Simulation summary

free-standing (011) slab of monoclinic (P21/c) Hf<sub>0.5</sub>Zr<sub>0.5</sub>O<sub>2</sub> with 8 cation layers, cations ordered in alternating Hf and Zr planes, 2 H<sub>2</sub>O per surface, in-plane cell area 38 Å² by r2SCAN on r2SCAN+rVV10 geometries (remark: not checked against measurements) → formation energy relative to monoclinic P21/c bulk and gas-phase H<sub>2</sub>O at 0 K 43.9 meV per cation
alpha-quartz GeO2 (space group P3121), interstitial H, charge 0, spin 1/2, about C1 symmetry, nucleus: O with 2 Ge at 1.74 to 1.82 Å, 1.82 Å from the atom with the most spin by HSE06 (remark: this charge is never the stable one; the sign means little, as η is near 1) → ¹⁷O C<sub>Q</sub> 6.25 MHz, EFG asymmetry parameter η 0.93
cyclo[C(C(C)(CH<sub>2</sub>))CCHC(CH<sub>3</sub>)(O)CHCH]* + O* → cyclo[C(C(C)(CH<sub>2</sub>))CCC(CH<sub>3</sub>)(O)CHCH]* + OH* on Ru(10-11) by rev-vdW-DF2 (remark: not checked against measurements) → reaction energy with each species adsorbed separately 0.48 eV
amorphous ternary oxide containing indium and zinc in a mole ratio of 5 to 1, O atom (bonded to 4 In; 3.72 Å from the defect) at interstitial H (charge +1; as a hydroxyl; nearest metals In at 2.6 Å, In at 2.7 Å, In at 2.7 Å, In at 2.8 Å and In at 3.0 Å) by LAK on r2SCAN geometries (remark: such values missed their lab check; a learned potential made the glass) → ¹⁷O quadrupole coupling constant (C_Q) -1.06 MHz
alpha-germanium, substitutional iron atom (FeGe) by DD-RSH-CAM → nearest-neighbour Fe–Ge distance, charge state 0 2.45 angstrom, Fe displacement from the ideal lattice site, charge state 0 0.12 angstrom, nearest-neighbour Fe–Ge distance, charge state -1 2.44 angstrom, Fe displacement from the ideal lattice site, charge state -1 0.09 angstrom, nearest-neighbour Fe–Ge distance, charge state -2 2.42 angstrom, Fe displacement from the ideal lattice site, charge state -2 0.07 angstrom
formation of the SiH<sub>2</sub>(NH<sub>2</sub>)⁺/H⁻ ion pair in electron collisions with free SiH<sub>3</sub>(NH<sub>2</sub>) molecules by r2SCAN-D4//ωB97X-D3(BJ) (remark: not checked against measurements) → thermochemical onset at 0 K 9.80 eV
an antiparallel bilayer of HfSe2 midway between AbC AcB and AbC BaC stacking, under a vertical pressure of 1 GPa, sites lettered from the bottom, anions in capitals by HSE06-D3(BJ) on r2SCAN+rVV10 geometries (remark: not checked against measurements; sensitive to the layer spacing, which this method didn't relax) → energy (enthalpy) with respect to AbC AcB stacking 27.06 meV per unit cell
polar orthorhombic (Pca21) ZrO2 with Lu on 6.25% of the cation sites and compensating vacancies on 1.56% of the O sites, (111) film at -2% biaxial strain, one quasi-random Zr30Lu2O63 cell, single domain, axis 1 the long one and 3 along the polarization as counted from fluorite by LDA (remark: not checked against measurements) → piezoelectric constant e<sub>33</sub> -2.19 C m⁻², piezoelectric constant e<sub>31</sub> -0.39 C m⁻², piezoelectric constant e<sub>32</sub> -1.84 C m⁻², piezoelectric constant e<sub>15</sub> -0.01 C m⁻², piezoelectric constant e<sub>24</sub> 0.83 C m⁻²
In-Ga-Zn oxide (amorphous, 1:3:6 metal atomic ratio), Zn atom (bonded to 4 O at 1.90 to 2.07 Å), quenched, defect-free, sample ID 4 by r2SCAN (remark: such values missed their lab check; a learned potential made the glass; the sign means little, as η is near 1) → ⁶⁷Zn quadrupolar coupling constant C_Q 21.1 MHz, EFG asymmetry parameter η 0.94
gas-phase ion-pair formation e⁻ + SiMe2(NCO) → SiMe2⁺ + NCO⁻ + e⁻ by r2SCAN-D4//ωB97X-D3(BJ) (remark: not checked against measurements) → thermochemical onset at 0 K 8.43 eV
Ti_S in free-standing monolayer 1T-SnS<sub>2</sub> by HSE06 (remark: the same atoms are lower as another defect; a lower bound, as the guest's own compounds aren't counted; not checked against measurements) → E<sub>f</sub>(q = 0), Sn-rich, μ_Ti = μ(hcp Ti) 0.91 eV, E<sub>f</sub>(q = 0), S-rich, μ_Ti = μ(hcp Ti) 1.59 eV
gaseous MoFCl3, name: trichlorofluoromolybdenum by binary-encounter-Bethe (BEB) theory on Hartree-Fock orbitals with an ωB97M-V threshold (remark: not checked against measurements; Hartree-Fock's electronic state may differ from DFT's) → total EI cross section (10 eV) 0.0822 Å², total EI cross section (12 eV) 0.343 Å², total EI cross section (15 eV) 1.21 Å², total EI cross section (20 eV) 4.25 Å², total EI cross section (30 eV) 8.65 Å², total EI cross section (50 eV) 12.4 Å²